Computed values

Crystal	Symmetry	Case	Functional	Remark	²⁹Si Fermi contact term [MHz]	Axial component b of the ²⁹Si hyperfine tensor (A∥ = a + 2b) [MHz]
zinc blende carborundum	-	B–B complex (B_Si–B_Si), 3C polytype, charge -1, spin 1/2, about Cs symmetry, nucleus: Si with 4 C at 1.87 to 1.90 Å, 1.87 Å from the atom with the most spin, mean of 2 alike	DD-PBE0 on HSE06 geometries	the isotropic part lacks core polarization	25.5	0.84
diamond cubic elemental silicon	-	Se–As complex (Se_Si–As_Si), charge 0, spin 1/2, about C3v symmetry, nucleus: Si with 4 Si at 2.35 to 2.36 Å, 3.86 Å from the atom with the most spin, mean of 3 alike	r²SCAN on HSE06 geometries	probably depends on the cell's size; the isotropic part lacks core polarization	-15.6	-0.83
beta-Si3N4	P63/m	Ge on Si's site next to Hf on Si's site, charge -1, spin 1/2, about C1 symmetry, nucleus: Si with 4 N at 1.65 to 1.74 Å, 3.09 Å from the atom with the most spin	PBEsol on HSE06 geometries	this charge is never the stable one; the isotropic part lacks core polarization	-57.9	-2.88
zinc blende Si0.5Ge0.5	-	Mn replacing Si (Mn_Si), an ordered alloy, charge -1, spin 2, about Cs symmetry, nucleus: Si with 4 Ge at 2.39 to 2.41 Å, 3.94 Å from the atom with the most spin, mean of 2 alike	r²SCAN on HSE06 geometries	may be spin-contaminated; the isotropic part lacks core polarization	-4.56	0.19
α-quartz SiO2	P3221	S on O's site next to interstitial Na, charge 0, spin 1/2, about C1 symmetry, nucleus: Si with 4 O at 1.59 to 1.62 Å, 3.14 Å from the atom with the most spin	DD-PBE0 on HSE06 geometries	the isotropic part lacks core polarization	-41.0	-2.73
hafnon (hafnium(IV) silicate)	-	H–La complex (H_i–La_Hf), charge +1, spin 1/2, about C1 symmetry, nucleus: Si with 4 O at 1.61 to 1.66 Å, 2.83 Å from the atom with the most spin	hybrid DFT (HSE06)	the defect's images may have set the spin's place; the isotropic part lacks core polarization	13.2	-0.57